When PtO2 (platinum dioxide) [R-3m] is calculated with optB86b-vdW, the ΔE_f is -0.6 eV per atom. In experiments on PtO2 (phase not stated), the formation enthalpy is -133.3 kJ/mol, or -0.4605 eV/atom.